At the PBEsol level, Si: the Si(001) surface with 1 B, 2 P and 1 H added, structure d113ac shows an energy from the start of -1.85 eV.